r²SCAN predicts that LaPtRh₂O₆ (Cmmm, No. 65) has a formation energy of -1.55 eV/atom.

HSE predicts that PoS₂ (P3̄m1, No. 164) has a calculated least direct gap of 1.13 eV.

r²SCAN predicts that LiSr₆Al₆TaO₁₈ (R3̄, No. 148) has a density of 4.37 g/cm³, an energy above competing phases of 62 meV/atom and a cohesive energy of 6.10 eV/atom.

r²SCAN predicts that the (1 1 1) surface plane of Ta₂N (ditantalum nitride) (P4₂/mnm, No. 136) has a work function of 4.29 eV.

r2SCAN+rVV10 gives Sb2TeSeS (R3m) a volume of 28.0 Å³/atom.

r²SCAN gives LiInTi₂O₆ (R32, No. 155) a magnetic moment of 0.00 μB/atom.

r²SCAN gives Cu7S3Cl4 (Cm) a magnetic moment of 0.00 μB/atom.

HSEsol gives CsBiHgS₃ (Cmcm, No. 63) a volume of 28.8 Å³/atom.

r²SCAN predicts that Y₂NBr₂ (P3̄m1, No. 164) has a volume of 23.1 Å³/atom.

r²SCAN predicts that Nb₃N₄ (I4̄3m, No. 217) has a density of 6.79 g/cm³, an energy above competing phases of 172 meV/atom, a cohesive energy of 6.54 eV/atom and a states at Fermi level of 0.47 per eV per atom.

strained cells' levels (r2SCAN, without spin-orbit coupling) gives half-Heusler ZrPdPb (temperature: 900, bands: hse06, carriers: holes, doping: 19) a holes' deformation potential of 1.5 eV.

r2SCAN+rVV10 predicts that Cd₂Ni₃O₈ (C2/m, No. 12) has a shear modulus of 60 GPa and a Young's modulus of 161 GPa.

r2SCAN+rVV10 gives As₂S₃ (arsenic trisulfide) (Pmn2₁, No. 31) a density of 3.11 g/cm³, an energy above competing phases of 21 meV/atom and a cohesive energy of 3.22 eV/atom. In experiments on As2S3 (orpiment, P21/c), the density is 3.49 g/cm³ (from X-ray cell). In experiments on As2S3 (phase not stated), the cohesive energy is 3.32 eV per atom (heats of formation).

r²SCAN gives AgMg₂AlS₄ (Pmn2₁, No. 31) a magnetic moment of 0.00 μB/atom.

r²SCAN predicts that the (10-10) surface of Sc2ReTc3 (P63/mmc) has a work function of 3.64 eV.

r2SCAN+rVV10 predicts that the (3 3 1) surface plane of GaP (gallium phosphide) (remark: may be polar) has a surface energy of 1.38 J/m2. Measurements on GaP (zinc-blende, F-43m) find a surface energy of 1.9 J/m² ((110) face).